Simulation summary

Q: What does MACE-MPA-0 (machine-learned potential) give for LaZnSi (I-4m2)?
A: The ΔE_f is -0.64 eV per atom.